First-principles data

crystal, symmetry, functional, formation energy [eV per atom], measured
Mn2Be17, "P-6m2, No. 187", r2SCAN, -0.05, -
CsAl(CN2)2, "I4/mcm, No. 140", r²SCAN+rVV10, -0.63, -
RbAgUSe3, Cmcm, r²SCAN+rVV10, -1.28, -
Si4H, "P2/m, No. 10", PBE, 0.04, -
LiCd2AlS4, "Pm, No. 6", HSEsol, -1.04, -
V3MnOs2Be2, "C2, No. 5", r2SCAN, -0.27, -
Mo3Ir, Pm-3n, PBE, -0.10, -
KScMo2O8, "P-3m1, No. 164", r2SCAN, -2.58, -
Ge4SbTe5, I4/m, r²SCAN+D4, 0.03, -
Li4Mg3Hg2, "C2/m, No. 12", r2SCAN, -0.22, -
Ca2MgTeO6, C2/m, r2SCAN, -2.53, -
Ag2Se, "P4212, No. 90", r²SCAN+D4, -0.10, "Ag2Se (α, P212121): formation enthalpy -38.7 kJ/mol, or -0.134 eV/atom (298 K, from 1045-1166 K vapour pressures, torsion Knudsen)"